First-principles data

a-GeSe, reaction Ge-Ge + H2S → Ge-SH + H-Ge of one molecule with one Ge-Ge bond, for cleavage of one 2.59 Å bond chosen for its low TS energy, with attack on Ge bound to 3 Se and 1 Ge, the leaving-group Ge joined to 2 Se and 2 Ge at 95°, 100° and 168° to the cleaved bond; r2SCAN+rVV10 (remark: a learned potential made the glass); ZPE correction to the energy of the reactant complex (relative to the isolated molecule and pristine glass): 0.07 eV
a-Si4O5N2, reaction Si-O + H2 → Si-H + H-O of one molecule with one Si-O bond, one Si–O–Si linkage of 94° picked for low TS energy, reacting bond 1.69 Å, with 3 N and 1 O on the attacked Si and 2 Si on the leaving O; r2SCAN+rVV10 (remark: a learned potential made the glass); ZPE correction to the energy of the reactant complex (relative to the isolated molecule and pristine glass): 0.09 eV; ZPE correction to the reaction energy (from the gas-phase molecule and pristine glass): 0.25 eV